Computed values

## MgIn4Sn2Te5I4 (space group #156)
r2SCAN results
bulk modulus: 14 GPa

## NaLiHfZr3N6 (space group #151)
PBEsol results
bulk modulus: 179 GPa